Computed values

PBEsol gives Ge-site Ga in tetragonal Ge2Ni2Th (I4/mmm, no. 139) ((001) biaxial strain ε∥ = +0.75% (ordered-cell indexing), 1 of 10 sublattice sites) an a-axis lattice constant of 4.165 Å, a c-axis lattice parameter of 9.520 Å, an average nearest-neighbor distance at the 5-coordinate dopant site of 2.413 Å and a lattice volume change on a per-atom basis of -0.027 %. PBEsol gives Mo substituting for V in VRu2Fe (Fm-3m) (1 in 8) an a-axis lattice constant of 5.923 Å, an average nearest-neighbor distance at the 8-coordinate dopant site of 2.601 Å and a lattice volume change on a per-atom basis of 0.758 %. PBE predicts that KRb3Ni2O4 (Amm2) has an a-axis lattice constant of 5.935 Å, a b of 5.941 Å, a c-axis lattice parameter of 13.07 Å, a density ρ of 3.438 g cm⁻³, an average nearest-neighbor distance of 2.165 Å and a mean nearest-neighbour (NN) distance of nickel for a coordination number of 2 of 1.700 Å. LDA gives Al6PAs5 (Cm) an a-axis lattice constant of 20.57 Å, a b of 3.964 Å and a c-axis lattice parameter of 6.858 Å.